## rhombohedral PbZn3S2Te2 [R3m, No. 160]
PBEsol results
remark: without LO-TO splitting
ω_max(Γ): 305 cm^-1

## orthorhombic Ge2SSeTe2 [Imm2, No. 44]
LDA results
remark: without LO-TO splitting
ω_max(Γ): 244 cm^-1

## tetragonal intermetallic Nb2IrPt5 [I4/mmm, No. 139], -3% uniaxial deformation along [100], cell otherwise fixed
r2SCAN results
remark: without LO-TO splitting
ω_max(Γ): 198 cm^-1

## orthorhombic intermetallic Mo2RhAg [Pmmm, No. 47], at the lattice parameters of Mo2RhNi
HSE06 results
remark: without LO-TO splitting
ω_max(Γ): 287 cm^-1